r2SCAN molecular dynamics gives the recoil ejection of HfBr2 from the surface of monoclinic HfO2(-111), initially bare, with O replaced by 2 Br at 3.1 per nm² (outward-normal kick to the whole HfBr2 group incl. shared ligands, 4 Hf-O and 3 Br-Hf bonds to the surface, Hf 2.50 Å below the highest atom, 1.31 nm² cell, 0 K, one trajectory, 30.62 eV recoil, departing fragment = kicked atoms plus ligands that stayed on them, minus any that broke away) a greatest force pulling the departing fragment back of 7.77 eV/Å and a rise of the departing fragment at the greatest force of 0.92 Å.